Calculated properties

With r2SCAN, we obtain for VBe2C2 in P-3m1, no. 164 a shear elastic modulus of 229 GPa and an elastic modulus (E) of 521 GPa.